DFT results

With hybrid DFT (HSE06), we obtain for the F<sub>O</sub>–N<sub>O</sub> pair in theta-Al<sub>2</sub>O<sub>3</sub> (charge +1, spin 1/2, on the O site with 3 Al at a mean 1.83 Å and the O site with 3 Al at a mean 1.79 Å, about C1 symmetry, nucleus: F with 2 Al at 1.80 to 2.09 Å, part of the defect, 2.79 Å from the atom with the most spin) an atomic spin population (Voronoi partitioning) of 0.003 electrons and an integrated p spin density inside the atomic PAW sphere of 0.002 electrons. With DD-PBE0 on HSE06 geometries, we obtain for Lu on Hf's site in monoclinic HfO2 [P21/c] (charge 0, spin 1/2, about C1 symmetry, nucleus: Hf with 7 O at 2.04 to 2.22 Å, 2.21 Å from the atom with the most spin) (remark: a lower, rearranged state exists) an atomic spin population (Voronoi partitioning) of -0.012 electrons. With PBEsol on HSE06 geometries, we obtain for the C<sub>Si</sub>–C<sub>Si</sub> pair in 4H-SiC (4H polytype, charge +1, spin 1/2, on the quasi-cubic site of Si and the quasi-cubic site of Si, about C1 symmetry, nucleus: Si with 4 C at 1.86 to 1.91 Å, 1.91 Å from the atom with the most spin) an atomic spin population (Voronoi partitioning) of 0.017 electrons. Calculations on the Cl<sub>O</sub>–Ta<sub>Zr</sub> pair in baddeleyite (ZrO<sub>2</sub>) (charge -1, spin 1/2, on the O site with 3 Zr at a mean 2.09 Å, about C1 symmetry, nucleus: Ta with 6 O at 2.09 to 2.32 Å and 1 Cl at 2.39 Å, part of the defect and with the most spin) with r2SCAN on HSE06 geometries (remark: this charge is never the stable one) yield an atomic spin population (Voronoi partitioning) of 0.670 electrons. Calculations on the B<sub>Si</sub>–Ni<sub>i</sub> pair in Si (charge 0, spin 1/2, about Cs symmetry, nucleus: Si with 4 Si at 2.35 to 2.38 Å, 4.4 Å from the atom with the most spin, mean of 2 alike) with PBEsol on HSE06 geometries (remark: another electronic state than HSE06's) yield an atomic spin population (Voronoi partitioning) of 0.004 electrons. With PBEsol on HSE06 geometries, we obtain for Cd<sub>Sn</sub> in rutile SnO<sub>2</sub> (charge -1, spin 1/2, about C2h symmetry, nucleus: Sn with 6 O at 2.06 to 2.07 Å, 4.21 Å from the atom with the most spin, mean of 4 alike) an atomic spin population (Voronoi partitioning) of 0.000 electrons. Calculations on Al on Hf's site next to Sc on Hf's site in HfZrO4 [Pc] (polar orthorhombic phase, Hf and Zr in alternate (001) planes, charge -1, spin 1/2, about C1 symmetry, nucleus: Sc with 7 O at 2.04 to 2.58 Å, part of the defect, 2.58 Å from the atom with the most spin) with hybrid DFT (HSE06) (remark: this charge is never the stable one) yield an atomic spin population (Voronoi partitioning) of -0.002 electrons, a site-projected net spin of s character (PAW sphere) of -0.001 electrons and a d contribution to the site's PAW-sphere spin magnetisation of -0.003 electrons. With hybrid DFT (HSE06), we obtain for the Hf<sub>Si</sub>–Mg<sub>Si</sub> pair in quartz (SiO<sub>2</sub>) [P3<sub>2</sub>21, trigonal] (charge -1, spin 1/2, about C1 symmetry, nucleus: Si with 4 O at 1.58 to 1.64 Å, 3.32 Å from the atom with the most spin) (remark: HSE06, which gave the structure, may spread the hole too far) an atomic spin population (Voronoi partitioning) of 0.001 electrons, a site-projected net spin of s character (PAW sphere) of -0.001 electrons, an integrated p spin density inside the atomic PAW sphere of -0.001 electrons and a d contribution to the site's PAW-sphere spin magnetisation of 0.003 electrons. With DD-PBE0 on HSE06 geometries, we obtain for Ge<sub>La</sub> in hexagonal La<sub>2</sub>O<sub>3</sub> (charge -2, spin 1/2, about C1 symmetry, nucleus: La with 7 O at 2.33 to 3.15 Å, 3.71 Å from the atom with the most spin) (remark: this charge is never the stable one) an atomic spin population (Voronoi partitioning) of 0.037 electrons. Calculations on the F<sub>O</sub>–V<sub>Ga</sub> pair in β-Ga<sub>2</sub>O<sub>3</sub> (charge -1, spin 1/2, on the Ga site with 4 O at a mean 1.84 Å and the O site with 3 Ga at a mean 1.91 Å, about Cs symmetry, nucleus: F with 2 Ga at 1.95 to 1.96 Å, part of the defect, 7.44 Å from the atom with the most spin) with PBEsol on HSE06 geometries yield an atomic spin population (Voronoi partitioning) of 0.000 electrons. Calculations on Pb on Si's site in beta-Si3N4 [P63/m] (charge -1, spin 1/2, about Cs symmetry, nucleus: Si with 4 N at 1.70 to 1.73 Å, 5.89 Å from the atom with the most spin, mean of 2 alike) with r2SCAN on HSE06 geometries (remark: this charge is never the stable one) yield an atomic spin population (Voronoi partitioning) of 0.003 electrons.